Simulation summary

tetragonal Ba₂Cu in I4/mmm, No. 139 | r²SCAN+rVV10 | σ_abs/V for a small spherical nanoparticle in water at λ = 400–700 nm: 32 μm²/μm³ | σ_abs/V for a small spherical nanoparticle in water at λ = 700–1350 nm: 7.1 μm²/μm³
trigonal HfTi₂Zn₃ in P-3m1, No. 164 | r²SCAN | σ_abs/V for a small spherical nanoparticle in water at λ = 400–700 nm: 15 μm²/μm³ | σ_abs/V for a small spherical nanoparticle in water at λ = 700–1350 nm: 4.3 μm²/μm³
Y8GeBi3Te4 in R-3m | r²SCAN+rVV10 | σ_abs/V for a small spherical nanoparticle in water at λ = 400–700 nm: 12 μm²/μm³ | σ_abs/V for a small spherical nanoparticle in water at λ = 700–1350 nm: 11 μm²/μm³
orthorhombic SrCa₃Ni in Pmn2₁, No. 31 | r²SCAN+rVV10 | σ_abs/V for a small spherical nanoparticle in water at λ = 400–700 nm: 52 μm²/μm³ | σ_abs/V for a small spherical nanoparticle in water at λ = 700–1350 nm: 6.5 μm²/μm³
Ti2MnCu in P4/mmm | r²SCAN | σ_abs/V for a small spherical nanoparticle in water at λ = 400–700 nm: 9.0 μm²/μm³ | σ_abs/V for a small spherical nanoparticle in water at λ = 700–1350 nm: 5.1 μm²/μm³
TaNbW in C2/m | r²SCAN | σ_abs/V for a small spherical nanoparticle in water at λ = 400–700 nm: 12 μm²/μm³ | σ_abs/V for a small spherical nanoparticle in water at λ = 700–1350 nm: 4.9 μm²/μm³
rhombohedral Ta₃V₈Pt in R3m, No. 160 | r²SCAN | σ_abs/V for a small spherical nanoparticle in water at λ = 400–700 nm: 11 μm²/μm³ | σ_abs/V for a small spherical nanoparticle in water at λ = 700–1350 nm: 3.2 μm²/μm³
Y4Mg3Rh2 in P2/m | r²SCAN | σ_abs/V for a small spherical nanoparticle in water at λ = 400–700 nm: 23 μm²/μm³ | σ_abs/V for a small spherical nanoparticle in water at λ = 700–1350 nm: 6.1 μm²/μm³
Ti2Co in Cmcm | r²SCAN | σ_abs/V for a small spherical nanoparticle in water at λ = 400–700 nm: 11 μm²/μm³ | σ_abs/V for a small spherical nanoparticle in water at λ = 700–1350 nm: 3.7 μm²/μm³
monoclinic Ca₃Ag₂Au₄ in C2/m, No. 12 | r²SCAN | σ_abs/V for a small spherical nanoparticle in water at λ = 400–700 nm: 31 μm²/μm³ | σ_abs/V for a small spherical nanoparticle in water at λ = 700–1350 nm: 8.9 μm²/μm³
orthorhombic LaY₅Rh₆ in Immm, No. 71 | r²SCAN | σ_abs/V for a small spherical nanoparticle in water at λ = 400–700 nm: 21 μm²/μm³ | σ_abs/V for a small spherical nanoparticle in water at λ = 700–1350 nm: 6.4 μm²/μm³
cubic MnCoNiAl in F-43m, No. 216 | r²SCAN | σ_abs/V for a small spherical nanoparticle in water at λ = 400–700 nm: 14 μm²/μm³ | σ_abs/V for a small spherical nanoparticle in water at λ = 700–1350 nm: 9.0 μm²/μm³
orthorhombic Ba₂AgN in Cmcm, No. 63 | r²SCAN+rVV10 | σ_abs/V for a small spherical nanoparticle in water at λ = 400–700 nm: 23 μm²/μm³ | σ_abs/V for a small spherical nanoparticle in water at λ = 700–1350 nm: 4.1 μm²/μm³
half-Heusler LiInGe | r²SCAN | σ_abs/V for a small spherical nanoparticle in water at λ = 400–700 nm: 8.2 μm²/μm³ | σ_abs/V for a small spherical nanoparticle in water at λ = 700–1350 nm: 2.3 μm²/μm³
In12GeBi3 in P4/mmm | r²SCAN | σ_abs/V for a small spherical nanoparticle in water at λ = 400–700 nm: 6.5 μm²/μm³ | σ_abs/V for a small spherical nanoparticle in water at λ = 700–1350 nm: 1.5 μm²/μm³
tetragonal Nb₅Mn₄Fe in P4/mmm, No. 123 | r²SCAN | σ_abs/V for a small spherical nanoparticle in water at λ = 400–700 nm: 7.5 μm²/μm³ | σ_abs/V for a small spherical nanoparticle in water at λ = 700–1350 nm: 2.7 μm²/μm³